| formula | symmetry | functional | result |
|---|---|---|---|
| Mg2Li | P6_3/mmc, hexagonal | GGA-PBE | volume per atom 21.7 Å3/atom |
| WCeBa2S6 | P4/mmm, tetragonal | PET-OMat-S (machine-learned potential) | second-order elastic constant C44 18.96 GPa |